Calculated properties

## amorphous InGaZnO4 of low density (5.53 g/cm³), O atom (neighbours Zn at 1.91 Å (which has 5 O), Zn at 1.95 Å (5 O), In at 2.19 Å (6 O), In at 2.49 Å (5 O)), defect-free, quenched sample 7, 1 eV broadening, energy scale calibrated to ZnO's measured peak
LAK with a full core hole on r²SCAN geometries results
remark: such values missed their lab check; a learned potential made the glass
onset of the O K-edge absorption (where the cross-section reaches 0.25 Mb): 531.48 eV
centroid of the O K-edge absorption (over 528 to 548 eV): 538.41 eV
peak energy of the O K-edge absorption (1st of 5 peaks): 532.8 eV
peak energy of the O K-edge absorption (2nd of 5 peaks): 534.5 eV
peak energy of the O K-edge absorption (3rd of 5 peaks): 537.3 eV
peak energy of the O K-edge absorption (4th of 5 peaks): 541.5 eV